## Sn$_3$Ge$_4$SeTe$_6$ (space group Cm, no. 8), -3% biaxial strain in the (001) plane
PET-MAD-S 1.6 (machine-learned potential) results
cell volume per atom: 29 Å³/atom

## Tl$_2$ClBr (space group Imma, no. 74)
PET-OMAD-S (machine-learned potential) results
cell volume per atom: 33 Å³/atom

## SnSiGe$_2$ (space group I-42d, no. 122), -1% biaxial strain in the (001) plane
GGA-PBE results
cell volume per atom: 25 Å³/atom

## Bi$_3$Ga$_2$In (space group P3m1, no. 156), +0.8% biaxial strain in the (0001) plane
GGA-PBE results
cell volume per atom: 36 Å³/atom

## WVSi$_4$ (space group Cmmm, no. 65), -0.5% uniaxial strain along [100]
GGA-PBEsol results
cell volume per atom: 13 Å³/atom

## PbGeSi$_4$N$_8$ (space group F-43m, no. 216)
GGA-PBEsol results
cell volume per atom: 10 Å³/atom

## Zn$_8$CoLa$_2$ (space group P4/mmm, no. 123)
GGA-PBE results
cell volume per atom: 21 Å³/atom

## Ni$_3$Ru$_3$Ta$_2$ (space group Pmmm, no. 47)
PET-OMat-S (machine-learned potential) results
cell volume per atom: 14 Å³/atom